With RPBE on rescaled r2SCAN geometries, we obtain for a free-standing 1.07 nm thick (10-11) film of Si$_2$V in P6$_2$22, No. 180 ([1-210] transport at 300 K, 23-atomic-layer slab with two Si-terminated surfaces, each cleaved 0.60 Å above the underlying Si layer) (remark: not checked against measurements; functionals differ widely on its moments) a ballistic conductance per width (Fermi level shifted by -0.2 eV) of 4.41 G₀/nm, a ballistic conductance per width (Fermi level shifted by -0.1 eV) of 3.93 G₀/nm, a ballistic conductance per width (Fermi level shifted by +0.1 eV) of 1.96 G₀/nm and a ballistic conductance per width (Fermi level shifted by +0.2 eV) of 2.66 G₀/nm.
Calculations on Ba on Hf's site next to Ta on Hf's site in monoclinic HfO2 in P21/c (net spin 1 μB at charge 0 and 0 μB at charge -1, in a metastable form at charge -1) with HSE06 (remark: one charge is never the lowest (negative U); such energies were too low in their lab check) yield a vertical emission energy if radiative (electron capture at charge 0) of 2.69 eV and a vertical photoionization energy (electron release from charge -1) of 5.52 eV.
With LDA, we obtain for Ti-doped t-Hf$_{0.5}$Zr$_{0.5}$O$_2$ (P42/nmc, 12.5% Ti on cation sites) (ε$_{xx}$ = ε$_{yy}$ = -2% referred to the polar phase's (001) plane, this phase's own lowest-energy orientation, one SQS realization, Hf$_{14}$Zr$_{14}$Ti$_4$O$_{64}$) (remark: not checked against measurements; the tetragonal cell is distorted, and is tetragonal only on average) a shortest edge of the pseudocubic cell of 4.854 Å, a middle edge of the pseudocubic cell of 5.068 Å and a longest edge of the pseudocubic cell of 5.185 Å.
With HSE06, we obtain for a barium-on-aluminum substitution in luzonite AlAs$_4$Ga$_3$ in P-43m, No. 215 (atomically ordered alloy) (remark: not checked against measurements) an emission width at 300 K (electron capture at charge 0) of 0.32 eV.
Calculations on the hydrogen-scandium pair ($\mathrm{H_{i}}$–$\mathrm{Sc_{Hf}}$) in HfO$_4$Zr in Pc, No. 7 (polar orthorhombic phase, Hf and Zr in alternate (001) planes, charge +1, spin 1/2, about C1 symmetry, nucleus: O with 1 Hf at 2.03 Å, 1 Sc at 2.11 Å and 1 Zr at 2.16 Å, 2.65 Å from the atom with the most spin) with r2SCAN on HSE06 geometries (remark: in a test radical the isotropic part was over 25% off the all-electron value) yield an isotropic ¹⁷O hyperfine coupling a of -13.8 MHz and an axial ¹⁷O hyperfine coupling b (A∥ = a + 2b) of -14.0 MHz.
With rev-vdW-DF2, we obtain for C$_2$H$_5$/Ru(0001) precovered with p-cymene at a density of 0.6 nm⁻² (1.59 nm² cell, cymene: p-cymene) a shortest bond from adsorbate C to surface Ru of 2.17 Å, a shortest bond from adsorbate H to surface Ru of 1.94 Å, a longest C-H bond length within the adsorbate of 1.16 Å and a C-C bond length within the adsorbate of 1.54 Å.
Calculations on the product complex of the gas-phase ligand exchange Mo((CH3)3CN)2Cl2 + Al(CH3)3 → Mo((CH3)3CN)2(CH3)Cl + Al(CH3)2Cl (S = 0) with ωB97X-D3(BJ) yield a Al-Cl distance (bond that the reaction forms) of 2.26 Å and a Al-Cl Mayer bond order (bond that the reaction forms) of 0.63.
With r2SCAN-D4//rev-vdW-DF2, we obtain for gaseous HfC14H28O5 in the saturated vapor over solid Hf2(acac)2(OiPr)6 (molecular crystal, space group P-1, 1 formula unit per primitive cell, hypothetical packing copied from the Zr analogue) (remark: the same calculation in rev-vdW-DF2 missed its lab check on differences between like compounds; melting and decomposition are ignored; this method overstates metal-organics' vapor pressures, on average over tenfold) a mole fraction (at the temperature where the vapor pressure is 1 Torr) of 9.1e-06.
With LDA, we obtain for monolayer CuInP$_2$Se$_6$ with a CuInP$_2$S$_6$-type structure (under +1% biaxial strain, relaxed from a polar initial structure, polarization up) (remark: not checked against measurements) a valence band maximum relative to the vacuum above of -5.612 eV and a conduction band minimum relative to the vacuum above of -4.671 eV.
Calculations on a free-standing 2.94 nm thick (11-20) film of TaN in P-6m2 (20 atomic layers) with r2SCAN (remark: magnetic here, unlike the bulk, perhaps spuriously) yield a largest atomic magnetic moment of 0.45 μB, a lowest atomic magnetic moment (negative if opposed to the largest) of 0.00 μB and a net sum of the atomic magnetic moments (per 40-atom cell) of 1.10 μB.
Calculations on a surface Ge atom (bonded to 3 Ge, and to Pt of the adsorbate; 0.4 Å below the adsorbate-free surface's top heavy atom) beside reacted Pt(MeCp)Me3 (split into C8H13Pt (on Ge) and CH3 (on Ge)) on clean (100) surface of germanium with p(2×2) ordering of buckled dimers (at a coverage of 0.78/nm²) with r2SCAN on r2SCAN+rVV10 geometries (remark: other products may be lower) yield a Bader charge of Ge (ground state) of 0.29 e and a Bader charge of Ge (with the core hole, counting its charge) of -0.07 e.
With r2SCAN+rVV10, we obtain for a freestanding WS$_2$ monolayer with adsorbed SiH$_2$I$_2$ (molecular adsorbate, areal density 0.72 nm⁻²) (remark: not checked against measurements) an adsorption energy (negative if bound) of -0.42 eV.